{"formula": "reaction Ni(CH2CHCH2)(Cp)* → Ni(Cp)* + CH2CHCH2* on Ni/Si-terminated NiSi(111)", "xc": "r2SCAN+rVV10//rev-vdW-DF2", "remark": "the same calculation in rev-vdW-DF2 missed its lab check", "activation barrier from the adsorbed reactant [eV]": 0.49, "energy of the transition state relative to the gas-phase reactant [eV]": -1.66}
{"formula": "CoCl2 (bulk)", "sg": "R-3m", "case": "etch reaction CoCl2(s) + NMe3(g) → CoCl2(NMe3)(g)", "xc": "ωB97M-V//r2SCAN+rVV10", "remark": "only r2SCAN+rVV10 has a lab check's verdict", "overall reaction energy per atom removed [eV]": 1.02}
{"formula": "clean Ru(0001)", "case": "surface Ru atom (bonded to 9 Ru, and to 2 Si of the adsorbate; 0.1 Å above the adsorbate-free surface's top heavy atom) beside reacted Si2Cl6 (split into ClSi (on Ru), 3 × Cl (on Ru) and Cl2Si (on Ru)), at a coverage of 0.99/nm²", "xc": "r2SCAN on r2SCAN+rVV10 geometries", "remark": "other products may be lower", "Bader charge of Ru (ground state) [e]": -0.48, "Bader charge of Ru (with the core hole, counting its charge) [e]": -0.72}
{"formula": "gas-phase reaction Hf(CH3)2Cp2 + Si(OH)(OSiH3)3 → Hf(OSi(OSiH3)3)(CH3)Cp2 + CH4", "case": "second reactant: a molecular model of a lone silanol; surface modeled: silica", "xc": "ωB97X-D3(BJ)", "Hf-C distance (reacting bond in the first reactant) [Å]": 2.25, "Hf-C Mayer bond order (reacting bond in the first reactant)": 1.07, "Hirshfeld charge on the Hf in the first reactant [e]": 0.53, "H-O distance (reacting bond in the second reactant) [Å]": 0.96, "H-O Mayer bond order (reacting bond in the second reactant)": 0.93}
{"formula": "amorphous-phase HfO2, θ(F) = 6.7 nm⁻²", "case": "reaction Hf(hfac)4* → Hf vacancy + Hf(hfac)4(g) at a top Hf atom (originally bonded to 5 F and 1 O), surface area of 1.19 nm² per cell", "xc": "r2SCAN+rVV10", "remark": "not checked against measurements; a state may be metastable; crowded by its periodic images; one patch of a glass that a learned potential made; the surface is metastable, as it has a lower form", "desorption energy of the etch product [eV]": 3.32}
{"formula": "gas-phase dissociative electron attachment e⁻ + IrCp(PH3) → Ir(PH3)⁻ + Cp", "xc": "PBE0-D3(BJ)//ωB97X-D3(BJ)", "remark": "not checked against measurements; a ground state's spin is unsure", "thermochemical threshold energy at 0 K [eV]": 2.59}
{"formula": "hydroxylated m-ZrO2(-111), bridging OH coverage 4.5 nm⁻²", "case": "reaction butanal → butanal* (bound by its C and its O), A = 1.33 nm² per cell", "xc": "HSE06-D3(BJ)//r2SCAN+rVV10", "remark": "r2SCAN+rVV10 missed its lab check on barriers; includes a rearrangement of the surface", "activation barrier (from the adsorbed state) [eV]": 0.14}
{"formula": "an adlayer of CH3 on Ni(111)", "case": "0.85 nm² cell", "xc": "RPBE//rev-vdW-DF2", "remark": "not checked against measurements; the surface itself rearranges; a forced packing, past saturation", "mean adsorption energy per adsorbate (negative if bound) (11.8 per nm²) [eV]": -0.62}
{"formula": "bare W(110)", "case": "reaction C2H3O2* + H2 → AcOH + H* at a full inhibitor layer of acetic acid (bound by AcOH → C2H3O2* + ½ H2; 7.4 per nm²), 1.48 nm² cell, gas at 10 Pa", "xc": "transition-state theory on rev-vdW-DF2//r2SCAN+rVV10", "remark": "r2SCAN+rVV10 missed its lab check on layers' densities and losses; the loss may only thin the layer", "log10 of the net rate per site in s⁻¹, ignoring competing reactions (150 °C)": -17.7, "log10 of the net rate per site in s⁻¹, ignoring competing reactions (250 °C)": -13.7, "log10 of the net rate per site in s⁻¹, ignoring competing reactions (350 °C)": -11.0, "log10 of the net rate per site in s⁻¹, ignoring competing reactions (450 °C)": -9.0}
{"formula": "C6H15NO3(aq) ⇌ H⁺(aq) + C6H14NO3⁻(aq)", "case": "ligand, in any protonation state: triethanolamine", "xc": "PBE0-D3(BJ)/SMD//B3LYP-D4 with 12 explicit outer waters", "remark": "the method's mean absolute error on like measurements is 1.6 log units", "pKa at 25 °C": 11.9}
{"formula": "gas-phase reaction Al(C2H5)Br2 → AlHBr2 + C2H4", "xc": "rev-vdW-DF2//PBE0-D3(BJ)", "remark": "the same calculation in ωB97M-V missed its lab check", "reaction enthalpy at 298 K [kJ/mol]": 123.1}
{"formula": "GaP", "case": "zinc at an interstitial site, charge state +2, free-carrier scattering neglected, defect concentration 1 × 10²⁰ cm⁻³, T = 300 K, RTA", "xc": "r2SCAN + T-matrix and Boltzmann transport", "remark": "this method missed its lab check on dopants that give free carriers; the defect's scattering is probably a little low", "phonon frequency (below which 50% of the heat is carried) [THz]": 1.4, "phonon mean free path (below which 50% of the heat is carried) [nm]": 640}
{"formula": "aqueous half-reaction [Cu(H2O)6]²⁺ + e⁻ ⇌ [Cu(H2O)4]⁺ + 2 H2O", "xc": "r2SCAN-D4/SMD//B3LYP-D4 with 12 explicit outer waters", "remark": "the method's mean absolute error on like measurements is 0.30 V", "standard reduction potential vs SHE [V]": 0.07}
{"formula": "fluorine incorporated in place of oxygen in a low-density amorphous InGaZnO4 network (mass density 5.53 g/cm³)", "case": "O site originally coordinated by two Zn at 1.84 and 1.87 Å and one In at 2.11 Å", "xc": "HSE06 (relaxed in HSE06)", "remark": "a learned potential made the glass; not checked against measurements; one site in one model; may include the glass's own relaxation; the ion has left its site, so it's more like an interstitial near a neutral vacancy; includes a lasting rearrangement of the glass; the glass itself moved as HSE06 relaxed it", "transition level below conduction band (+1/-1) [eV]": -0.56}
{"formula": "gaseous NbF5(C2H4)", "case": "name: (ethylene)pentafluoroniobium", "xc": "ωB97M-V//ωB97X-D3(BJ)", "remark": "DFT may falsely share the charge between the ion's pieces", "change in the cation's energy on relaxing from the neutral's geometry (the cation is in loosely held pieces) [eV]": -1.58}
{"formula": "tetragonal SrNiSi3", "sg": "No. 107", "case": "r2SCAN-relaxed structure", "xc": "HSE06 + Boltzmann transport with a constant mean free path", "remark": "not checked against measurements", "transverse orbital magnetoresistance Δρ/ρ (averaged over three axes, with field times mean free path at 100 T nm) [%]": 1.4, "transverse orbital magnetoresistance Δρ/ρ (averaged over three axes, with field times mean free path at 1000 T nm) [%]": 34, "longitudinal orbital magnetoresistance Δρ/ρ (averaged over three axes, with field times mean free path at 100 T nm) [%]": 0.66, "longitudinal orbital magnetoresistance Δρ/ρ (averaged over three axes, with field times mean free path at 1000 T nm) [%]": 13}